Methanethiol adsorbed on bare W(110) (1.13 nm² cell) was studied in r²SCAN+rVV10, where its minimum S(molecule)–W(surface) distance equals 2.42 Å and its Bader charge of the adsorbate equals -0.20 e.